Q: What does r2SCAN+rVV10 give for calcium nickel boride (CaNi$_{2}$B$_{2}$) (space group I4/mmm) (remark: the magnetic order is undecided)?
A: The net magnetic moment is 0.08 μB/atom.

Task: estimate the DFT (r2SCAN) result for MgIrP (space group Pmc21).
Answer: net magnetic moment 0.00 μB/atom

Task: estimate the DFT (r2SCAN) result for γ-Ag$_{10}$Te$_{4}$Br$_{3}$.
Answer: net magnetic moment 0.00 μB/atom

Q: What does DFT (r2SCAN) give for hafnium zinc nitride (Hf$_{2}$ZnN) (space group P6$_{3}$/mmc)?
A: The net magnetic moment is 0.00 μB/atom.

Task: estimate the DFT (r2SCAN) result for BaGa$_{6}$ intermetallic (space group P4/mmm).
Answer: net magnetic moment 0.00 μB/atom

Q: What does DFT (r2SCAN) give for CaZnSbH (space group P4/nmm)?
A: The net magnetic moment is 0.00 μB/atom.

Q: What does r2SCAN+rVV10 give for Be3AsP (space group I212121)?
A: The net magnetic moment is 0.00 μB/atom.

Q: What does r2SCAN+D4 give for α-PtO2 (space group P-3m1)?
A: The net magnetic moment is 0.00 μB/atom.

Task: estimate the r2SCAN+rVV10 result for LiSiC (space group P$\bar{3}$m1).
Answer: net magnetic moment 0.00 μB/atom

Q: What does DFT (r2SCAN) give for ytterbium aluminum germanide (Yb$_{2}$AlGe$_{2}$) (space group P4/mbm)?
A: The net magnetic moment is 0.00 μB/atom.

Task: estimate the hybrid DFT (HSE06) result for Hg$_{2}$Ge$_{2}$O$_{5}$ (space group C2).
Answer: net magnetic moment 0.00 μB/atom

Task: estimate the DFT (r2SCAN) result for lithium cobalt silicide (Li$_{2}$CoSi) (space group F$\bar{4}$3m).
Answer: net magnetic moment 0.00 μB/atom